{"formula": "Si(001)-2×1, otherwise covered with H, at +1.5% in-plane strain", "case": "reaction Cl* + H* → HCl(g) (recombinative desorption) with one atom from each of two neighbouring top atoms that aren't dimerised (SiH-Cl and SiH-H), 2.44 nm² surface cell", "xc": "ωB97M-V//r²SCAN+rVV10", "remark": "not checked against measurements", "reaction energy (to the separated products) [eV]": 1.06, "reaction energy (to the adsorbed products, before desorption) [eV]": 0.90, "desorption energy of the gaseous product [eV]": 0.15}
{"formula": "dissociation of adsorbed H₂ into 2 adsorbed H atoms on Rh(111) at an O precoverage of 9.9 nm⁻²", "case": "surface cell area 1.01 nm²", "xc": "RPBE//rev-vdW-DF2", "remark": "not checked against measurements; the search may have missed a lower arrangement of the layer", "reaction energy (each species adsorbed separately) [eV]": 0.26}
{"formula": "H loss from cyclo[CH(CH₃)CH₂CH₂CH₂CH₂]* to the surface, giving cyclo[C(CH₃)CH₂CH₂CH₂CH₂]* + H*, on Ir(211)", "xc": "optB88-vdW//rev-vdW-DF2", "remark": "not checked against measurements", "reaction energy (each species adsorbed separately) [eV]": -0.55}
{"formula": "the reaction CH3C* → CH3* + C* on Co/Si-terminated CoSi(100)", "xc": "rev-vdW-DF2", "remark": "not checked against measurements; the surface itself rearranges", "reaction energy (each species adsorbed separately) [eV]": 0.92}
{"formula": "SiClF₂* dissociation to SiF₂* + Cl* on Ni-terminated δ-Ni₂Si(100) (cell axes ordered b < a < c)", "xc": "optB88-vdW//rev-vdW-DF2", "remark": "not checked against measurements", "reaction energy (each species adsorbed separately) [eV]": 0.18}
{"formula": "loss of one I atom from adsorbed SiHI₃ to the surface, forming SiHI₂* and I*, on Si-terminated NbSi₂(101̄2)", "xc": "rev-vdW-DF2", "remark": "not checked against measurements; an adsorbate has partly split", "reaction energy (each species adsorbed separately) [eV]": -0.62}
{"formula": "amorphous SiO₂ with 4.1 OH per 100 Å² of surface", "case": "reaction O-H* + HfI4 → O-HfI3* + HI at a full inhibitor layer of bis(dimethylamino)dimethylsilane (bound by SiMe2(NMe2)2 + H* → SiC4H12N* + C2H7N; 2.1 per nm²), less one molecule per cell,, 1.45 nm² supercell", "xc": "HSE06-D3(BJ)//r²SCAN+rVV10", "remark": "not checked against measurements; one patch of a glass that a learned potential made; the reference layer relaxed to a lower form; the separated products may be too high; the slab has a lower form", "reaction energy (from the separated reactants to the separated products) [eV]": -0.49}
{"formula": "the reaction Al(Me-amd)I* → AlI* + Me-amd* on Al/Ni-terminated NiAl(110)", "case": "Me-amd: N,N'-dimethylacetamidinate", "xc": "rev-vdW-DF2", "remark": "this method puts whole depositions too far uphill", "reaction energy (each species adsorbed separately) [eV]": 0.57}
{"formula": "cleavage of CNH* into NH* and a carbon adatom on the Si/Ti-terminated (131) facet of C54-phase TiSi₂ (axis convention a < b < c)", "xc": "rev-vdW-DF2", "remark": "not checked against measurements; the surface itself rearranges", "reaction energy (each species adsorbed separately) [eV]": -0.73}
{"formula": "SiHBr₃* → SiBr₃* + H* on Si-terminated TiSi(210) (b < c < a)", "xc": "rev-vdW-DF2", "remark": "not checked against measurements", "reaction energy (each species adsorbed separately) [eV]": -0.40}
{"formula": "CH₂NH₂(ads) → CHNH₂(ads) + H(ads) on the Mo(110) surface", "xc": "RPBE//rev-vdW-DF2", "remark": "not checked against measurements", "reaction energy (each species adsorbed separately) [eV]": -0.28}
{"formula": "reaction ring-C6* → chain-C6* on Al-terminated γ-TiAl(110)", "case": "chain-C6: a chain of bare carbon atoms, ring-C6: a ring of bare carbon atoms", "xc": "RPBE//rev-vdW-DF2", "remark": "not checked against measurements; the surface itself rearranges", "reaction energy (each species adsorbed separately) [eV]": -1.79}